DFT results

When Fe substituting for Mn in Mn4Al13Si4 (space group I-4m2) (1 in 8) is calculated with r2SCAN (remark: doubtful), the near-Fermi-level density of states (DOS, window half-width ≈ 0.4 eV) is 0.368 states/eV per atom and the electron spin polarization in an energy window around EF is 10.11 %.
We ran HSE06 on Nb substituting for W in HfW4O12 (space group I4/mmm) (1 in 16) and found that its near-Fermi-level density of states (DOS, window half-width ≈ 0.4 eV) is 0.223 states/eV per atom.
When the Ba_La defect in Ga2LaSc (space group P4/mmm) (1/8 substitution) is calculated with r2SCAN, the near-Fermi-level density of states (DOS, window half-width ≈ 0.4 eV) is 0.601 states/eV per atom.
When the Mg_Ta defect (site 2 of 2) in tantalum triselenide (TaSe3) (space group P2_1/m) (1/8 substitution) is calculated with r2SCAN, the near-Fermi-level density of states (DOS, window half-width ≈ 0.4 eV) is 0.244 states/eV per atom.